First-principles data

the CH$_2$OH adsorbate on the Ru(0001) slab with a pre-existing adlayer of 1.3 Cp rings/nm² (lateral cell area: 1.59 nm²) was studied in rev-vdW-DF2 (remark: this method missed its lab check on clean surfaces), where its formation energy referenced to gas-phase CH$_4$, H$_2$O and H$_2$ equals 0.83 eV.
Within HISS, a V_As defect in the vicinity of the interface between HfO$_2$ and the Ga-terminated (001) surface of GaAs (4.7 Å into the GaAs from interface 1, the upper cation-terminated (001) face of GaAs against HfO2, at a site bonded to 4 Ga, Fermi level at the VBM of GaAs, against grey As) (remark: one site in one model; not converged with the cell's size; not checked against measurements) is found to have an E$_f$ (q = -1) of 5.15 eV.
Within DFT-r2SCAN, interstitial H near the interface of SiO2 on Ge(001) (1.0 Å into the amorphous SiO2 from interface 2, bonded to 1 O at charge +1, bonded to 1 O at charge -1, Fermi level at the VBM of Ge, against H2 molecules) (remark: one site in one model; the H stays a proton, with its electrons on the stack's own atoms; not checked against measurements) is found to have an E$_f$ (q = 0) of 0.65 eV.
Within DFT-HSE06, V_Ga near the Al$_2$O$_3$/In$_{0.5}$Ga$_{0.5}$As(001) interface with As termination (8.4 Å into the In0.5Ga0.5As from interface 2, the lower As-terminated (001) face of In0.5Ga0.5As against Al2O3, at a site bonded to 4 As, Fermi level at the VBM of In0.5Ga0.5As, against α-Ga) (remark: one site in one model; the defect moves or rebonds away from this site; a hybrid's energy for a metal is a doubtful reference; not checked against measurements) is found to have an E$_f$ (q = 0) of 3.51 eV.
O on C's site near the interface of SiO2 on the polar faces of 4H-SiC (3.6 Å into the 4H-SiC from interface 2, the C face, (000-1), of 4H-SiC against SiO2, at a site bonded to 4 Si, Fermi level at the VBM of 4H-SiC, against O2 molecules and graphite) was studied in HISS (remark: one site in one model; not checked against measurements), where its E$_f$ (q = +2) equals -4.72 eV, its E$_f$ (q = +1) equals -2.79 eV, its E$_f$ (q = 0) equals -1.17 eV and its E$_f$ (q = -1) equals 2.77 eV.
interstitial F in non-crystalline In-Zn oxide of metal ratio In:Zn = 2:1 (site where it relaxes to a fluoride ion in the -1 charge state, d(F–Zn) = 2.16 Å, d(F–In) = 2.25, 2.35 Å, E$_F$ = E$_C$, μ_F = ½E(F$_2$)) was studied in HSE06 (relaxed in HSE06) (remark: a learned potential made the glass; not checked against measurements; one site in one model; includes a lasting rearrangement of the glass), where its E$_f$ (q = -1) equals -2.99 eV.
H interstitial near the amorphous HfO$_2$/amorphous In$_2$O$_3$ interface (distance to interface 1 = 0.9 Å, in a-In$_2$O$_3$, CN(O) = 1 at q = +1, CN(In) = 1 at q = -1, E$_F$ - E$_{VBM}$(a-In$_2$O$_3$) = 0, μ referenced to H$_2$ molecules) was studied in DFT-r2SCAN (remark: one site in one model; its depth differs with its charge; not checked against measurements), where its E$_f$ (q = -1) equals 2.95 eV.
Within DFT-HSE06, interstitial H near the interfaces of ZrO$_2$ on an interfacial SiO$_2$ layer on Si(001) (0.7 Å into the amorphous SiO2 from interface 2, the first interface of SiO2 with ZrO2, bonded to 1 O at charge +1, bonded to 1 Zr at charge -1, Fermi level at the VBM of Si, against H2 molecules) (remark: one site in one model; its depth differs with its charge; not checked against measurements) is found to have an E$_f$ (q = -1) of 0.77 eV.
interstitial oxygen close to the interface of m-HfO$_2$(001) with amorphous SiO$_2$ (depth 5.5 Å in amorphous SiO$_2$ measured from interface 1, 1 O bonds in the +2 charge state, 2 Si bonds in the -2 charge state, E$_F$ at VBM(m-HfO$_2$), chemical potential from isolated O$_2$) was studied in DFT-HSE06 (remark: one site in one model; the defect moves or rebonds away from this site; not checked against measurements), where its E$_f$ (q = 0) equals 1.15 eV.
CH3CNC(CH2)CH2 adsorbed on Co/Si-terminated CoSi2(110) was studied in r2SCAN+rVV10//rev-vdW-DF2 (remark: the same calculation in rev-vdW-DF2 missed its lab check; the surface itself rearranges), where its formation energy referenced to gas-phase CH$_4$, NH$_3$ and H$_2$ equals 4.93 eV.
SiCHCH$_2$ adsorbed on θ-CuAl$_2$(101) (Al/Cu-terminated) was studied in optB88-vdW//rev-vdW-DF2 (remark: the same calculation in rev-vdW-DF2 missed its lab check), where its formation energy referenced to gas-phase CH$_4$, SiH$_4$ and H$_2$ equals 2.26 eV.
Within optB88-vdW//rev-vdW-DF2, Al(N(CH3)2) adsorbed on Al-terminated Ni2Al3(10-11) (remark: the same calculation in rev-vdW-DF2 missed its lab check) is found to have a formation energy referenced to solid Al and gas-phase CH$_4$, NH$_3$ and H$_2$ of 0.60 eV.
SiH3 adsorbed on Si-terminated IrSi(011) (axes b < a < c) precovered with 7.6 Si per nm² (1.57 nm² cell) was studied in optB88-vdW//rev-vdW-DF2 (remark: the same calculation in rev-vdW-DF2 missed its lab check on clean surfaces), where its E$_f$ (vs. SiH$_4$(g), H$_2$(g)) equals -0.72 eV.
Within optB88-vdW//rev-vdW-DF2, CH$_2$NC adsorbed on Ni-terminated δ-Ni$_2$Si(100) (axes b < a < c) precovered with 15.3 Si per nm² (lateral cell area: 1.05 nm²) (remark: the same calculation in rev-vdW-DF2 missed its lab check on clean surfaces) is found to have a formation energy referenced to gas-phase CH$_4$, NH$_3$ and H$_2$ of 3.06 eV and a ΔE$_{ads}$ relative to the clean surface (positive = weaker adsorption) of -0.14 eV.
Within RPBE//rev-vdW-DF2, atomic H on CO-precovered Mo(110) (12.5 CO/nm²) (lateral cell area: 1.12 nm²) (remark: the same calculation in rev-vdW-DF2 missed its lab check on clean surfaces) is found to have a formation energy relative to H$_2$(g) of -0.12 eV and a ΔE$_{ads}$ relative to the clean surface (positive = weaker adsorption) of 0.46 eV.
Within r2SCAN+rVV10//rev-vdW-DF2, AlH(CH3) adsorbed on Al/Sc-terminated Al3Sc(111) precovered with 8.6 Cl per nm² (1.16 nm² cell) (remark: the same calculation in rev-vdW-DF2 missed its lab check on clean surfaces; an adsorbed state may be short-lived) is found to have a ΔE$_{form}$ with Al(s) and CH$_4$(g) as reference states of 0.00 eV.